Q: What does RPBE ΔSCF on r2SCAN+rVV10 geometries give for a surface Ta atom (bonded to 10 Ta, and to C of the adsorbate; level with the adsorbate-free surface's top heavy atom) beside the adsorbed product of the step GaMe3 → GaMe2* + Me* on pristine tantalum (110) substrate (adsorption density 0.81 nm⁻²) (remark: its lab check passed, but had no case like this; the product may have lower forms)?
A: The Ta 4f7/2 core-level binding energy relative to E$_{F}$ (calibrated against one experimental peak) is 22.02 eV and the Ta 4f7/2 core-level shift with respect to the substrate line is 0.46 eV.